HISS gives H_i close to the Si(110)–SiO2 boundary (3.4 Å on the Si side of interface 2, coordinated by 2 Si at charge +1 and by 1 Si at charge -1) (remark: one site in one model; its depth differs with its charge; the same calculation in HSE06 missed its lab check) a transition level above valence band of Si (+1/-1) of 1.17 eV.